| Formula | Space group | Case | Method | Formation energy E_f [eV] |
|---|---|---|---|---|
| zirconium tribromide | P63/mcm, No. 193 | neutral vacant zirconium site (VZr), zirconium-rich, 24 atoms/cell | PBE+D3(BJ) | 1.3 |
| TiNbMoSi6 | P2, No. 3 | neutral antisite titanium on the niobium sublattice (TiNb), 36-atom supercell, referenced to the pure elements | PET-OMat-S (machine-learned potential) | -0.1 |